First-principles data

With r²SCAN, we obtain for tetragonal Al4InMg7Cu4Se16 (P-4) a ΔE_f of -1.01 eV/atom.